First-principles data

compound & symmetry & functional & remark & mixing energy relative to Rb₂BaCd₂Se₄ and Rb₂BaCd₂S₄ in the C2/m structure [meV per atom] \\
\hline
monoclinic Rb₂BaCd₂Se₃S & Cm, no. 8 & PBEsol & doubtful: the cell and its end members may not have kept one structure & 7.576 \\